Calculated properties

Task: estimate the BEEF-vdW result for CuAg2TaSSe3 in Cm, no. 8.
Answer: electron band mass 0.51 m_e

Task: estimate the r²SCAN+D3(BJ) result for a neutral Bi-on-W antisite in Bi2WO6 in P42/mnm (36-atom cell).
Answer: computed largest gap near E_F 0.911 eV and computed electronic gap between occupied and empty levels 0.000 eV

Task: estimate the PBEsol+DMFT result for Ni5Cu3In4 in P3m1, no. 156.
Answer: largest long-lived d-shell local moment in the paramagnetic state 0.174 Bohr magnetons and max. instantaneous d moment 1.001 Bohr magnetons

Q: What does mTASK give for a sheet of AsSeCl in P6_3mc, no. 186 (3-layer) (remark: doubtful)?
A: The WF is 6.99 eV.

Q: What does MACE-MPA-0+D3(BJ) (machine-learned potential) give for In6Ga2TeSe5S2 in Cm, no. 8?
A: The Voigt–Reuss–Hill shear modulus is 16.80 GPa, the VRH-averaged elastic modulus E is 42.45 GPa, the frequency of the highest optical mode at Γ in the computed cell is 279.2 cm⁻¹, the ΔE_mix vs. R3m In3GaSe3S and R3m In3GaTe3S is 6.527 meV atom⁻¹ and the Poisson's ratio ν_H in the Hill approximation is 0.263.

Task: estimate the PBEsol+DMFT result for Hf6CrSn2 in P-62m, no. 189.
Answer: largest long-lived d-shell local moment in the paramagnetic state 0.262 Bohr magnetons, max. instantaneous d moment 1.991 Bohr magnetons and quasiparticle mass enhancement factor m*/m_b 1.048

Q: What does r2SCAN give for a (100)-oriented Sr3BiS4 surface in I4/mmm, no. 139 (6.0-Å-thick slab)?
A: The average distance from each atom to its closest neighbor is 2.874 Å, the slab thickness between the outermost nuclei is 3.166 Å and the minimum distance between any two atoms is 2.811 Å.

Q: What does LDA (VWN) give for a (110)-oriented L10 VPt surface (9.4-Å-thick slab)?
A: The density of electronic states g(E) within roughly 0.2 eV on either side of the Fermi level is 1.102 states/eV per atom.

Q: What does HSE06+D3 give for the V_O[0] defect (4-fold site) in LiH3O2 in C2/m, no. 12 (supercell of 48 atoms)?
A: The mean outward NN displacement Δr around the defect is -0.720 Å and the maximum atomic displacement in the host lattice is 0.761 Å.

Q: What does PBEsol+DMFT give for Ru substituting for Al in AgAlTe2 in I-42d (1 in 10)?
A: The largest long-lived d-shell local moment in the paramagnetic state is 0.759 Bohr magnetons and the max. instantaneous d moment is 1.558 Bohr magnetons.

Task: estimate the SevenNet-l3i5 (machine-learned potential) result for the V_Li[0] defect (site 1 of 2) in Li2TlAlSe4 in I-4, no. 82 (pure-element reservoirs, 32-atom supercell).
Answer: formation energy 2.56 eV

Task: estimate the HSE06 result for the In_Cd defect (site 4 of 5) in Cd5ZnSTe5 in P3m1, no. 156 (sublattice concentration 1/15).
Answer: computed largest gap near E_F 0.458 eV and computed electronic gap between occupied and empty levels 0.000 eV

Q: What does PBEsol give for a neutral Pd vacancy in Y3PdZn2 in P4/mmm (24-atom cell, from the pure elements)?
A: The formation energy is 2.33 eV.

Task: estimate the r2SCAN result for the Sn_Ge defect in Ti2MoGe2Si4 in C222, no. 21 (sublattice concentration 1/8).
Answer: density of electronic states g(E) within roughly 0.4 eV on either side of the Fermi level 0.312 states/eV per atom

Q: What does r2SCAN give for a (0001)-oriented Fe2Co2Al surface in R-3m, no. 166 (4.1-Å-thick slab) (remark: doubtful: it includes the strain energy of another functional's geometry)?
A: The surface formation energy is 2.71 J m-2.

Q: What does PBEsol give for the V_F[0] defect in PdNF in P-1, no. 2 (supercell of 36 atoms)?
A: The density of electronic states g(E) within roughly 0.4 eV on either side of the Fermi level is 0.314 states/eV per atom.